Simulation summary

vdW-DF run on Zr3Si2 (P4/mbm) finished: electronic density of states near the Fermi level (within about 0.4 eV) = 0.723 states/eV per atom
DFT-PBEsol run on trigonal Ce₂N₂Se (101̄1) surface (P3̄m1), 9.1 Å thick film finished: computed smallest valence-to-conduction band gap at the same k-point = 0.880 eV
hybrid DFT (HSE06) run on monoclinic Pb₃Se₂Te (110) surface (P2/m), 7.6 Å thick film finished: conduction band minimum below the vacuum level = 3.96 eV
DFT (r2SCAN) run on orthorhombic Li₅CrCl₈ (Cmmm), neutral Cr_Li defect (site 2 of 2), 28 atoms per supercell (remark: doubtful) finished: computed widest gap in the density of states around EF = 1.197 eV
hybrid DFT (HSE06) run on orthorhombic Hf₆Zr₂CN₇ (Pmmm), B_N defect (site 5 of 5), on 1 of 14 sublattice sites finished: substitution energy = 1.56 eV
DFT-PBEsol run on tetragonal Sc₂ZrCo₃ (P4/mmm) finished: cell volume per atom = 15.0 Å³/atom
PBEsol+D3 run on tetragonal Ag₄Sn (I4/m) finished: electronic density of states near the Fermi level (within about 0.4 eV) = 0.282 states/eV per atom
hybrid DFT (HSE06) run on orthorhombic Ga₄AlP₂As₃ (Imm2), neutral P_Ga defect (site 4 of 4), 50 atoms per supercell finished: computed widest gap in the density of states around EF = 0.743 eV, computed HOMO-LUMO gap = 0.685 eV
MACE-MPA-0 (machine-learned potential) run on rhombohedral ordered Hf₀.₇₅Ti₀.₂₅Se₂ (R3̄m), atomically thin sheet, 1-layer (remark: doubtful: it includes the strain energy of another functional's geometry) finished: formation energy per atom = -1.28 eV atom⁻¹
r2SCAN-L run on cubic Al (P4₁32) (remark: doubtful) finished: electronic density of states near the Fermi level (within about 0.4 eV) = 0.390 states/eV per atom
vdW-DF2 run on monoclinic Tl₂HfBr₂I₄ (C2/m) (remark: without LO-TO splitting) finished: highest phonon wavenumber at q = 0 (without LO–TO splitting) = 181 cm^-1
DFT (r2SCAN) run on tetragonal MgHfPt₂Sb₂ (110) surface (I4̄2d), 8.9 Å thick film finished: specific surface energy = 1.32 J m-2
DFT (r2SCAN) run on monoclinic La₂NiAu₂ (010) surface (C2/m), 4.0 Å thick film finished: average distance from each atom to its closest neighbor = 2.545 Å, vertical distance between the film's topmost and bottommost nuclei = 3.214 Å, shortest interatomic distance = 2.326 Å
DFT (r2SCAN) run on rhombohedral La₂Pd₆B (0001) surface (R3̄m), 5.1 Å thick film (remark: doubtful) finished: work function = 3.52 eV
hybrid DFT (HSE06) run on monoclinic In₂SbSe (C2/m) finished: computed band gap = 0.00 eV
r2SCAN+D3(BJ) run on BaLa2ZnS5 (I4/mcm), Sr substituting for La, 1 in 8 finished: computed widest gap in the density of states around EF = 2.011 eV, computed HOMO-LUMO gap = 0.000 eV
DFT-PBEsol run on rhombohedral Sc₄RhPd₂In (R3̄m), Li_Pd defect, on 1 of 8 sublattice sites finished: substitution energy = 1.50 eV
DFT (LDA) run on trigonal RaSb₂O₆ (101̄1) surface (P3̄1m), 11.0 Å thick film finished: IP = 6.95 eV
DFT (r2SCAN) run on CrVO4-type InPO₄, Ge_In defect, on 1 of 6 sublattice sites finished: computed widest gap in the density of states around EF = 1.719 eV, computed HOMO-LUMO gap = 0.217 eV; vs lab value: undoped InPO4 (orthorhombic, Cmcm): band gap 4.5 eV
DFT (r2SCAN) run on InGa3P2As2 (Cm) finished: cell volume per atom = 22.8 Å³/atom
MACE-MPA-0 (machine-learned potential) run on Ni3PdAl4 (R3) finished: enthalpy of mixing ΔH_mix from the P213 end members PdAl and NiAl = 27.81 meV atom⁻¹
DFT-PBEsol run on monoclinic PdNi (001) surface (C2/m), 4.3 Å thick film finished: average distance from each atom to its closest neighbor = 2.446 Å, vertical distance between the film's topmost and bottommost nuclei = 2.644 Å, shortest interatomic distance = 2.446 Å
hybrid DFT (HSE06) run on tetragonal CaAg₄P₂ (001) surface (P4₂/mnm), 4.1 Å thick film finished: computed smallest valence-to-conduction band gap at the same k-point = 1.210 eV
PET-OMat-S (machine-learned potential) run on Au2Zn2In (P4/mbm), (100) surface, 11.7 Å film finished: specific surface energy = 0.61 J m-2
HSE12s run on orthorhombic ScAgSe₂ (001) surface (P2₁2₁2₁), 13.1 Å thick film finished: conduction band minimum below the vacuum level = 4.69 eV
r2SCAN+rVV10 run on tetragonal MgTi (101) surface (P4/nmm), 10.9 Å thick film finished: work function = 3.66 eV
MS-PBEl run on tetragonal WCr (001) surface (P4/nmm), 12.0 Å thick film (remark: doubtful: it includes the strain energy of another functional's geometry) finished: specific surface energy = 4.05 J m-2
DFT (r2SCAN) run on trigonal NaSrLaBr₆ (P3), neutral V_Br defect (next to 8 Br, 2 La, 1 Na and 1 Sr), relative to the pure elements, supercell of 27 atoms finished: defect formation enthalpy ΔHf = 3.79 eV
HSE12 run on AsP3 (Pm), sheet, 4 layers (remark: doubtful) finished: work function = 4.07 eV
LAK run on zincblende SiC, vanadium at the silicon position, 3.7% V-doped finished: total magnetization of the cell = 1 μB, maximum local spin moment = 0.999 μB
DFT-PBEsol run on La2Au4AgGe3 (P-4m2), neutral Au vacancy (site 3 of 3), 30-atom cell, from the pure elements finished: defect formation enthalpy ΔHf = 0.40 eV
DFT (r2SCAN) run on Ga3AlN2As2 (Cm) finished: cell volume per atom = 16.4 Å³/atom